Computed values

Calculations on an O vacancy (charge +1; the missing O was bonded to 1 In and 2 Ga; nearest metals Ga at 2.0 Å, In at 2.0 Å, Ga at 2.5 Å, Ga at 3.0 Å and Ga at 3.4 Å) in amorphous ternary oxide containing indium and gallium in a mole ratio of 1 to 2 with LAK on r²SCAN geometries (remark: not checked against measurements; a learned potential made the glass; this form is never the stable one in HSE06) yield a standard deviation of the whole ESR pattern from In, Ga and H hyperfine splittings of 341.1 mT, a standard deviation of the whole ESR pattern from In, Ga and H hyperfine splittings (without the nucleus that adds most) of 18.4 mT and a participation ratio of the spin (as a share of a cell of about 180 atoms) of 0.039. With DD-PBE0 on HSE06 geometries, we obtain for Na substituting for In in ZB indium phosphide (charge -1, spin 1/2, about C3v symmetry, nucleus: In with 4 P at 2.55 to 2.57 Å, 2.56 Å from the atom with the most spin, mean of 3 alike) (remark: the isotropic part lacks core polarization) an isotropic ¹¹⁵In hyperfine coupling a of -87.9 MHz and an axial ¹¹⁵In hyperfine coupling b (A∥ = a + 2b) of -2.68 MHz. With LAK + defect scattering theory, we obtain for the O–vacancy complex (Oᵢ–Va_Al) in AlSc (Pm-3m, no. 221) (remark: not checked against measurements) a residual resistivity in the dilute limit of 19.5 μΩ cm per at.%. Calculations on Mg on Zn's site next to a vacancy of O in wurtzite ZnO (P63mc) (net spin 1 μB at charge +1 and 0 μB at charge 0) with DFT (r2SCAN) (remark: one charge is never the lowest (negative U); the pair isn't bound at some charges; such values missed their lab check) yield an effective phonon energy (charge +1, along the +1/0 configuration coordinate) of 13 meV, a relaxation energy (charge 0, from the geometry of charge +1) of 0.97 eV, a Huang Rhys factor (charge 0, from the geometry of charge +1) of 40 and an effective phonon energy (charge 0, along the +1/0 configuration coordinate) of 20 meV. Calculations on an added sulfur atom in amorphous Ti₃₅Al₁₅N₅₀ (mean of the model structures) with DFT (r2SCAN) (remark: not checked against measurements; the glass itself settled at a saddle, which makes this unsure; an unconverged hop may be higher; one hop may have a higher saddle; a learned potential made the glass) yield a zero-point correction to the activation energy of permeation (from triplet S2 gas) of 0.02 eV. Calculations on a shorted capacitor of wurtzite Al0.67Sc0.33N (0001) between Mo(110) electrodes (8 cation planes thick, ordered alloy with zigzag chains of the rarer cation, bcc Mo strained to fit the film, abrupt single-domain model, polarized from bottom to top, with one N vacancy in the layer of cation plane 6 from the bottom, one per 83 Å², neutral cell) with LDA on r²SCAN+rVV10 geometries (remark: not checked against measurements) yield a vacancy formation energy (relative to N2 at 0 K, uncorrected) of 4.62 eV. Calculations on beryllium at the coincidence-lattice interface between the (001) faces of Mo and TiN (0.79 nm² of interface per solute atom, surface cell ratio 8:9, relative rotation 45°, residual TiN strain -0.7% / -0.7%) with DFT (r2SCAN) (remark: this method missed its lab check; an idealized interface, with no sites tried inside the TiN) yield a Rice-Wang change in the work of separation per solute atom (negative if embrittling) (solute on the Mo fracture surface) of 0.55 eV and a change in the work of separation per area (solute on the Mo fracture surface) of 0.11 J/m². With DFT (r2SCAN), we obtain for Ir substituting for Si in titanium monosilicide (Pnma, no. 62) (chemical potentials bounded by the elemental phases or spontaneous vacancy formation, competing compounds not considered) (remark: not checked against measurements) a solution energy (Ti-rich, Ir from bulk Ir) of -0.92 eV and a solution energy (Si-rich, Ir from bulk Ir) of 0.69 eV.